DFT (r2SCAN) run on aluminum at a Σ13 (510)[001] symmetrical tilt grain boundary in body-centered cubic molybdenum, solute coverage 1.32 atoms/nm² (remark: this method missed its lab check) finished: segregation energy from its most stable site in bulk Mo (negative if bound) (most stable site) = -0.31 eV